{"formula": "SnPtS4", "case": "sheet, +2% biaxial strain in its plane", "xc": "PBEsol", "computed energy band gap [eV]": 1.36}
{"formula": "MnFeTe2", "case": "sheet, +1% uniaxial strain in its plane, at right angles to a shortest lattice vector", "xc": "PW91", "computed energy band gap [eV]": 0.00}
{"formula": "Cu3Au-type Pt₃Zn", "case": "uniaxial [001] strain of +1%", "xc": "PBE", "computed energy band gap [eV]": 0.00}
{"formula": "TaMoSSe₃", "sg": "No. 156", "case": "biaxially strained by -2% in the (0001) plane", "xc": "PBE+D3(BJ)", "computed energy band gap [eV]": 0.00}
{"formula": "WTiIr2Co4", "sg": "Amm2", "xc": "PBEsol", "computed energy band gap [eV]": 0.00}
{"formula": "rock-salt InN", "sg": "Fm-3m", "case": "at 12 GPa", "xc": "PBE", "computed energy band gap [eV]": 0.50, "measured": "InN (P63mc) at ambient pressure: band gap = 0.68 eV (300 K, direct)"}
{"formula": "Pt₃Zn₃Sn₂", "sg": "No. 25", "case": "uniaxial [100] strain of -2%", "xc": "r2SCAN", "computed energy band gap [eV]": 0.00}
{"formula": "MnSbO3", "sg": "R3m", "xc": "PBEsol", "computed energy band gap [eV]": 0.00}